At the r²SCAN+U level, rhombohedral Fe4Hf3O12 in No. 160 shows a V/N of 12.1 A^3/atom.

At the PBEsol+DMFT at 600 K with a fixed double counting, paramagnetic level, cubic Ti2C shows a PM-state E_gap (DMFT) of 0.0 eV, a m*/m_band (DMFT) of 1.14, a DMFT Sommerfeld coefficient Cel/T per formula unit of 3.2 mJ/(mol K²), a max. local √⟨m_z²⟩ (DMFT) of 1.57 μ_B and a maximum persistent local moment μ_loc (one Cartesian component, paramagnetic DMFT) of 0.07 μ_B.

According to DFT (r2SCAN), TaNbRu2 in I4/mmm has a G of 67.5 GPa and a Young's modulus of elasticity of 186 GPa.

At the DFT (r2SCAN) level, a (110)-oriented cubic PbPdSe surface in No. 198 shows a surface energy γ of 0.51 J/m^2.

According to DFT-PBEsol, tetragonal Co4Pd6Pt4Be in No. 139 has a G of 85 GPa and a Young's modulus of elasticity of 226 GPa.

At the DFT (r2SCAN) level, Zr3Cu5 in P21 (remark: the magnetic order is undecided) shows a max. atomic moment of 0.13 μ_B, a magnetization of 0.03 T and a Fermi-level spin polarization magnitude of 3 %.

At the r²SCAN+U level, monoclinic Y3MnO6 in No. 12 shows a V/N of 13.4 A^3/atom.

According to DFT (r2SCAN), rhombohedral Zr3PtB3 in No. 166 has a total magnetic moment per atom of 0.00 μB/atom.